DFT results

Within r2SCAN+rVV10, the etch step *RhBr + *Br → RhBr2(g) (the Rh is an adatom, and takes Br from the terrace) on Rh(111) at a terrace loading of 4.0 Br/nm² (periodic surface cell, 0.99 nm² in area) (remark: not checked against measurements; another form of the site takes a further ligand with no barrier; r2SCAN+rVV10's magnetism here may be an artefact; the open-shell product is less sure) is found to have a reaction energy including product desorption of 4.23 eV.
Within r2SCAN+rVV10, the band of the Ge-H stretch of GeH bonded to Ge and two Si (2 modes per cell) at the reacting site after the step Cl* + H* → HCl(g) (with one atom from each of two neighbouring top atoms that aren't dimerised (GeH-Cl and GeH-H); each site atom also has an outer H) on otherwise hydrogen-saturated 2×1 silicon (001) surface (computational cell 2.4 nm² in area) (remark: the product may have lower forms) is found to have a lowest harmonic normal-mode frequency within the band of 2071 cm-1, a highest harmonic frequency in the band of 2077 cm-1, a harmonic wavenumber ν̃ probed by a surface-normal electric field of 2077 cm-1 and a harmonic IR band position for light polarized parallel to the surface of 2071 cm-1.
Within RPBE on r2SCAN geometries, an extra Zn atom in amorphous W2N (relaxed from the largest voids, mean over sites) (remark: the same calculation in r2SCAN missed its lab check; a learned potential made the glass; single hops understate the barrier to diffusion) is found to have a lowest barrier for a single hop of 1.34 eV and an E_sol at the saddle point of the easiest hop, referenced to bulk Zn of 1.94 eV.
Ir(221) surface (Fm3̄m) (stepped surface with (111) terraces, unreconstructed) was studied in r2SCAN+rVV10 on rescaled PBEsol geometries (remark: not checked against measurements), where its surface formation energy equals 3.2 J m-2.
SiH₃ adsorbate on a hydroxylated monoclinic ZrO₂(1̄11) surface with a bridging OH coverage of 4.5 per nm² (molecular adsorbate, areal density 0.75 nm⁻²) was studied in r2SCAN+rVV10 (remark: a bond of the surface opens), where its q_ads (Bader, net) equals 0.62 e, its E_vac(after adsorption) − E_vac(before adsorption) equals 0.21 eV and its unsigned net spin moment of the adsorbate by Hirshfeld population analysis equals 0.27 Bohr magnetons.
Within RPBE//rev-vdW-DF2, Al(CH₃CH(CH₂)CH₃)3Cl* → Al(CH₃CH(CH₂)CH₃)2Cl* + CH₃CH(CH₂)CH₃* on the Al/Sc-terminated Al₃Sc(111) surface (remark: this method puts whole depositions too far uphill) is found to have a reaction energy with each species adsorbed separately of -0.52 eV.
A Br atom (bonded to 3 Ru of the surface) of reacted HBr (split into Br (on Ru) and H (on Ru)) on bare Ru(0001) surface (surface concentration Γ = 0.99 nm⁻²) was studied in PBEsol ΔSCF on r2SCAN+rVV10 geometries (remark: not checked against measurements; other products may be lower), where its chemical shift of the bromine 3d5/2 binding energy relative to bromine bonded to hydrogen in HBr vapour, corrected by adding the work function of the adsorbate-free surface equals -2.78 eV.
the gas-phase ion-pair formation e⁻ + Al(C5Me5)Me2 → Al(C5Me5)Me⁺ + CH3⁻ + e⁻ was studied in ωB97M-V//ωB97X-D3(BJ) (remark: not checked against measurements), where its Eth (thermochemical, 0 K) equals 7.83 eV.
Within r2SCAN, a Ga atom (neighbours O at 1.83, 1.84, 1.86 and 1.88 Å; nearest metal Zn at 2.99 Å; 3.95 Å from the defect) at an O vacancy (charge +1; the missing O was bonded to 2 Ga and 1 Zn; nearest metals Ga at 1.6 Å, Zn at 1.7 Å, Ga at 2.1 Å, Zn at 3.6 Å and Zn at 3.6 Å) in amorphous InGaZnO₄ quenched at 3 K/ps (remark: a learned potential made the glass; this form is never the stable one in HSE06) is found to have a s-projected atomic spin population (PAW sphere) of 0.002 electrons, an on-site p spin magnetisation within the PAW radius of 0.003 electrons and a local d spin magnetization in the PAW sphere of 0.001 electrons.
Within PBEsol, Ga2 Nb3 (P4/mbm) (r²SCAN geometry) is found to have a G/A (ballistic) across (001) of 0.570 ×10¹⁵ S/m², a G/A (ballistic) across (100) of 0.363 ×10¹⁵ S/m², a G/A (ballistic) across (110) of 0.343 ×10¹⁵ S/m², a G/A (ballistic) across (101) of 0.527 ×10¹⁵ S/m² and a G/A (ballistic) across (111) of 0.496 ×10¹⁵ S/m².
the gas-phase dissociative electron attachment e⁻ + Hhfac → CF3C(OH)CC(O)CF3⁻ + H (parent molecule: hexafluoroacetylacetone (enol)) was studied in B2GP-PLYP-D3(BJ)//ωB97X-D3(BJ) (remark: not checked against measurements), where its Eth (thermochemical, 0 K) equals 1.69 eV.
the surface reaction SiH₃Cl(a) → SiH₂Cl(a) + H(a) on the Si termination of TiSi(210) (unit cell axes b < c < a) was studied in harmonic transition-state theory on optB88-vdW//rev-vdW-DF2 (remark: the same calculation in rev-vdW-DF2 missed its lab check on barriers), where its log10 of the forward rate constant in s⁻¹ at 200 °C equals 12.4, its log10 of the forward rate constant in s⁻¹ at 300 °C equals 12.6, its log10 of the forward rate constant in s⁻¹ at 400 °C equals 12.8, its log10 of the reverse rate coefficient in s⁻¹ per surface site at 300 °C, for unit coverages of the reacting species equals 12.0 and its log10 of the fraction of gas-phase collisions with the surface that lead to reaction at 300 °C equals 0.0.
Within r2SCAN+rVV10//rev-vdW-DF2, the reaction Ti(N(CH3)2)3(Cp)* → Ti(N(CH3)2)3* + (Cp)* on Al-terminated Al3Ti(110) (remark: this method puts whole depositions too far uphill) is found to have a reaction energy with each species adsorbed separately of -0.93 eV.
Within rev-vdW-DF2//r2SCAN+rVV10, the reaction RuCpEt(CO)2 → Ru(C5H5)(CO)2* + Et* (RuCpEt(CO)2 = dicarbonyl(cyclopentadienyl)(ethyl)ruthenium) on clean C54-TiSi₂(001) (1.57 nm² of surface per supercell) (remark: r2SCAN+rVV10 missed its lab check on barriers; a higher saddle may lie on the way; includes a rearrangement of the surface; the adsorbed molecule has a nearly broken bond; the slab has a lower form) is found to have an activation energy Ea referenced to the adsorbed state of 1.15 eV.
The reaction O-H* + ZrCl4 → O-ZrCl3* + HCl (first ligand exchange) on amorphous HfO₂ with 6.7 OH/nm² (slab model with a 1.19 nm² lateral cell) was studied in ωB97M-V//r2SCAN+rVV10 (remark: r2SCAN+rVV10 missed its lab check on barriers; one patch of a glass that a learned potential made; the saddle may be that of another motion), where its Ea (relative to the adsorbed state) equals 1.40 eV, its apparent barrier referenced to separated reactants equals -1.53 eV, its reverse reaction barrier relative to the adsorbed product state equals -0.03 eV and its energetic span δE, max(Ej − Ei) with state j after state i, desorption included equals 1.43 eV.
A substitutional Sn impurity at the Si site complexed with a H interstitial in low quartz (SiO₂) (charge +1, C1 symmetry, local vibrational mode: the 2nd highest of 2, a bend or wag of H across its bond to O) was studied in r2SCAN (remark: may lie within the host's longitudinal optical band), where its fraction of the mode's kinetic energy localized on the defect's H atom equals 0.73, its mode kinetic energy fraction on O at 0.99 Å from the defect's H equals 0.07 and its angle between the c axis and the displacement of the defect H atom equals 61 degrees.
Within r2SCAN, amorphous tin zinc oxide (Sn:Zn = 1:2 in atomic ratio) with interstitial hydrogen (charge state -1, H bonded to two Zn atoms (1.62 and 1.67 Å), closest O 2.54 Å away from H) (remark: a learned potential made the glass; this method's wavenumbers just missed their lab check) is found to have a harmonic ν_max of H of 1726 cm-1 and a QB(H) of -0.42 e.
Within r2SCAN-D4/SMD//B3LYP-D4, splitting of SiF₃–CH₃ (a cluster mimicking low-k organosilica) at the Si–C bond by HF₂⁻ under aqueous conditions (1 further explicit water, etchant at 1 mol/L, associative path) (remark: this method missed its lab check; with so few waters the separated reactants lie too high, so the etchant seems too reactive) is found to have a G(reactant complex) − G(separated reactants) at 25 °C of 25.6 kJ/mol, a ΔG at 25 °C from the separated reactants to the first transition state (Si–F bond formation with hydrogen transfer) of 28.0 kJ/mol, a free energy ΔG of the reaction intermediate referenced to infinitely separated reactants (adduct, 25 °C) of 3.8 kJ/mol, a Gibbs energy of the second transition state relative to the separated reactants (Si-F forms, Si-C breaks and 2 H transfers, 25 °C) of 107.5 kJ/mol and a Gibbs free energy of the product complex relative to the separated reactants at 25 °C of -119.9 kJ/mol.
L21 Cu₂ZrAl (single-crystalline, specularity parameter p = 0, average over crystal orientations) was studied in PBEsol + a Boltzmann size-effect model (remark: not checked against measurements; its bulk resistivity comes from a calculation that missed its lab check), where its thin-film resistivity at 295 K and 5 nm thickness equals 29.2 μΩ-cm, its thin-film resistivity at 295 K and 10 nm thickness equals 23.2 μΩ-cm, its thin-film resistivity at 295 K and 20 nm thickness equals 20.1 μΩ-cm and its thin-film resistivity at 295 K and 50 nm thickness equals 18.4 μΩ-cm.
Within transition-state theory on optB88-vdW//r2SCAN+rVV10, bis(cyclopentadienyl)dimethylhafnium adsorbed on a full inhibitor layer of (dimethylamino)trimethylsilane (bound by SiMe3(NMe2) → SiC5H14N* + ½ H2; 2.0 per nm²), less one molecule per cell, on bare W(110) (1.48 nm² cell, gas at 10 Pa) (remark: not checked against measurements; with estimated vibrations) is found to have a log10 θ_mol,eq (fractional, non-reactive) at 250 °C of -0.2.
Within optB88-vdW//rev-vdW-DF2, Co(EtCp)2 adsorbed on Co(0001) (remark: the same calculation in rev-vdW-DF2 missed its lab check) is found to have an adsorption energy E_ads (negative = bound) of -1.83 eV and a formation energy, ΔE_form, using solid Co, CH₄ gas and H₂ gas as references of 12.66 eV.
Within RPBE, B1 N1 (F4̄3m) ([111] tensile deformation with full transverse and shear relaxation) is found to have a tensile stress (true) at 10% extension of 52.0 GPa, a tensile stress (true) at 10.6% extension of 51.0 GPa, a tensile stress (true) at 11.2% extension of 49.2 GPa and a tensile stress (true) at 12.5% extension of 34.8 GPa.
Within PBEsol, Hf₀.₅Zr₀.₅O₂ (polar orthorhombic Pca2₁) doped with Lu on 6.25% of the cation sublattice and charge-balanced by vacancies on 1.56% of O sites ((111)-oriented film at 0% biaxial strain, single Hf₁₅Zr₁₅Lu₂O₆₃ special quasirandom structure) (remark: not checked against measurements) is found to have a unit-cell edge length a of 5.242 Å, a b-axis lattice parameter of 5.045 Å and a c-axis lattice parameter of 5.086 Å.
Within r2SCAN on r2SCAN+rVV10 geometries, an O atom (in O3Ru; bonded to Ru, and to Si and Ni of the surface) of reacted RuO4 (split into O3Ru (on Ni and Si) and O (on Si)) on pristine (010) facet of Pnma NiSi (smallest lattice constant b) (surface concentration Γ = 0.89 nm⁻²) (remark: the thin slab distorts; the surface is metastable, as it has a lower form; other products may be lower) is found to have a Bader atomic charge q(O) in the electronic ground state of -1.32 e, a final-state partial charge on O from Bader analysis, including the charge of the core hole of -0.86 e and a number of electrons gained by the adsorbate on core-hole formation from Bader analysis, which overestimates the charge transfer of 0.66.
Within PBEsol, anatase TiO2 with 3 Sc for Ti and 1 interstitial Sc in 16 formula units (lowest arrangement found, stress-free, space group P1, the ideal anatase cell's axes a ≤ b, single domain at 0 K and fixed strain) (remark: the same calculation in r2SCAN+rVV10 missed its lab check; seems to include a switch that may be irreversible; the cell is polar, so this may be a frozen ferroelectric's response) is found to have an εr along a between E = −1 and +1 MV/cm of 91.2, an electric-field-induced polarisation at 1 MV/cm along the stiffer of the ±a directions of 5.64 μC/cm², an energy-storage density W at E = 1 MV/cm (E ∥ a, stiffer sense) of 2.76 J/cm³, a field-induced polarization along a at 1 MV/cm (softer sense) of 10.33 μC/cm² and an energy-storage density W at E = 1 MV/cm (E ∥ a, softer sense) of 3.00 J/cm³.
Within HSE06 + transition-state theory with a kT/h prefactor, O vacancy near the amorphous Al₂O₃/amorphous In₃GaZn₂O₈ interface (1.4 Å into the amorphous Al2O3 from interface 2, total charge +1, reaction: H in the O vacancy → the vacancy + H on a nearby anion) (remark: one path at one site in one model; the products have a lower arrangement; not checked against measurements) is found to have a log10 of the ZPE-corrected reverse rate constant in s⁻¹ at 125 °C of 5.4 and a log10 of the ZPE-corrected reverse rate constant in s⁻¹ at 400 °C of 8.7.
Bi_Sb at the (111) intrinsic stacking fault in Ga1 Sb1 (F4̄3m) (q = 0) was studied in r2SCAN (remark: not checked against measurements), where its segregation energy at the site closest to the fault plane (negative = bound) equals -0.005 eV, its minimum segregation energy among sites near the fault, negative if attractive equals -0.009 eV and its change in fault energy per 1% of sites, estimated for a dilute random solid solution equals 0.1 mJ/m².
A Cl atom (in Cl5Si2; bonded to Si; one of 2 alike) of reacted Si2Cl6 (split into Cl5Si2 (on Al and O) and Cl (on Al)) on bare alpha-Al₂O₃ (0001) (surface concentration Γ = 0.73 nm⁻²) was studied in PBEsol ΔSCF on r2SCAN+rVV10 geometries (remark: its lab check passed, but had no case like this; other products may be lower), where its EB(Cl 2p3/2) (adsorbate-free surface E_vac = 0, calibrated to one experimental line) equals 204.48 eV.
tetragonal (P42/nmc) Hf0.5Zr0.5O2 with Mg on 3.12% of the cation sites and compensating vacancies on 1.56% of the O sites (clamped to the polar phase's (111) plane at -1% biaxial strain, in its own lowest orientation, one quasi-random Zr16Hf15MgO63 cell) was studied in PBEsol (remark: the same calculation in r2SCAN+rVV10 missed its lab check; the tetragonal cell is distorted, and is tetragonal only on average), where its direction-averaged clamped-strain static permittivity equals 37.2, its static relative permittivity perpendicular to the film plane, strain held fixed, 4-fold axis inclined about 55° to the normal equals 38.5, its smallest principal component of the clamped static dielectric tensor equals 21.8, its intermediate principal clamped static permittivity ε^S equals 42.8 and its highest principal component of the static clamped-strain permittivity equals 46.9.
the reaction SiOCH3* → CH3O* + Si* on Si-terminated HfSi(210) (axes b < c < a) was studied in RPBE//rev-vdW-DF2, where its reaction barrier measured from the adsorbed reactant equals 0.33 eV.
Within PBE0-D3(BJ)//ωB97X-D3(BJ), electron-impact dissociative attachment of ReOF₄ gas forming ReOF₃ and F⁻ (remark: not checked against measurements) is found to have an Eth (thermochemical, 0 K) of 1.42 eV.
Si solute at the Σ11 (332)/[11̄0] symmetrical tilt grain boundary of bcc Mo (substitutional at the most compressed Mo site, one solute per 0.93 nm²) was studied in r2SCAN (remark: this method missed its lab check), where its solute binding energy relative to a substitutional site in bulk Mo, negative if bound equals 0.14 eV.